{"compound": "ordered In0.25Ga0.25Al0.5Sb", "space_group": "P-42m", "system": "indium-site germanium (Ge_In), 1 out of 6", "method": "r²SCAN", "substitution energy [eV]": 0.56}
{"compound": "Ga4Pd8Y", "space_group": "C2/m", "system": "gallium-site indium (In_Ga), 1 out of 8", "method": "HSE06", "substitution energy [eV]": 0.70}
{"compound": "GaTa2C MAX phase", "space_group": "P63/mmc", "system": "tantalum-site vanadium, 1 out of 16", "method": "HSE06", "substitution energy [eV]": 0.21}
{"compound": "zirconium", "space_group": "Fm-3m", "system": "substitutional hafnium impurity (Hf_Zr), 1 out of 27", "method": "AM05", "remark": "doubtful: it includes the strain energy of another functional's geometry", "substitution energy [eV]": 0.09}